DFT results

gallium antimonide/In<sub>0.8125</sub>Ga<sub>0.1875</sub>As<sub>0.8125</sub>Sb<sub>0.1875</sub> interface grown on GaSb(001); HSE06 + spin-orbit coupling; electron barrier from the first layer into the second: -0.846 eV; hole barrier from the first layer into the second: 0.404 eV; calculated first layer's gap: 0.589 eV; calculated second layer's gap: 0.148 eV
RbLaO<sub>2</sub>(10-14)/cubic zirconia(110) stack, fit 2; r2SCAN+rVV10 with HSE06 band edges; valence offset (film less substrate): -0.427 eV; conduction offset (film less substrate): -0.677 eV
film of copper germanium sulfide (010) on zinc telluride (110); r2SCAN+rVV10; work of separation: 0.281 J/m²; shortest distance across: 2.39 Å; interface dipole: 0.224 eV
film of YMg(100) on tetragonal germanium dioxide (100); r2SCAN+rVV10; shortest distance across: 2.13 Å; interface dipole: -2.39 eV
Fm-3m Mg2Sn(110) on Pnma PbBi2S4(001), fit 3; r2SCAN+rVV10; work of separation: 0.937 J/m²; shortest distance across: 2.40 Å; interface dipole: -0.393 eV
lithium hydride (100)/calcium telluride (100) stack; r2SCAN+rVV10 with HSE06 band edges; valence offset (film less substrate): -1.04 eV; conduction offset (film less substrate): 0.900 eV
film of KYS<sub>2</sub>(0001) on tantalum(V) nitride (001); r2SCAN+rVV10; work of separation: 0.729 J/m²; shortest distance across: 2.64 Å; interface dipole: -3.34 eV
titanium disulfide (0001)/bismuth telluride (0001) stack; r2SCAN+rVV10 with HSE06 band edges; valence offset (film less substrate): -0.00266 eV; conduction offset (film less substrate): 0.350 eV
film of titanium silicon carbide (0001) on lanthanum oxyorthosilicate (010); r2SCAN+rVV10 (remark: this method failed a lab check: work of separation); work of separation: 1.42 J/m²
CuAu(101)/andalusite-structured Al<sub>2</sub>SiO<sub>5</sub>(101) stack; r2SCAN+rVV10; spacing: 1.74 Å
P21/m HfTe3(001) on R-3c Al2O3(0001); r2SCAN+rVV10 (remark: this method failed a lab check: work of separation); work of separation: 0.465 J/m²
2D heterostructure HfSeS/palladium diselenide; HSE06 with r2SCAN's spin-orbit shift; calculated lower sheet's gap: 2.25 eV; calculated upper sheet's gap: 1.41 eV